formula; system; functional; remark; energy gain upon attaching a gas-phase SH radical (E_F − E_VBM = 0 in amorphous In₂O₃) [eV]; SH binding energy referenced to the isolated radical (Fermi level at the center of the amorphous In₂O₃ bandgap, positive if favorable) [eV]
vacant O site with SH introduced, near the interface of amorphous HfO₂ on amorphous In₂O₃; 0.6 Å into the amorphous In2O3 from interface 1; HSE06; "one site in one model; a lower state of another sort isn't counted; a lower structure may be missing; the passivant doesn't stay bonded at the defect; includes a wider rearrangement of the stack; its depth differs with its charge; not checked against measurements"; 7.98; 3.91